Simulation summary

Crystal & System & Functional & Result \\
\hline
gaseous ZnEt & name: ethylzinc & ωB97X-D3(BJ) & Zn-C distance (center to ligand) 2.048 Å \\
gaseous ZnMe(NSi2H6) & NSi2H6: disilylamido & PBE0-D3(BJ) & Zn-C distance (centre to ligand) 1.907 Å; Zn-N distance (centre to ligand) 1.832 Å; intrinsic atomic orbital charge on the central Zn 1.26 e; Bader charge on the central Zn 0.94 e \\
gaseous Zn(tBu)2 & - & PBE0-D3(BJ) & Zn-C distance (centre to ligand) 1.967 Å; intrinsic atomic orbital charge on the central Zn 1.10 e; Bader charge on the central Zn 0.78 e \\
gaseous ZnPh⁻ & singlet, anion of: phenylzinc & ωB97X-D3(BJ) & Zn-C distance (center to ligand) 2.193 Å \\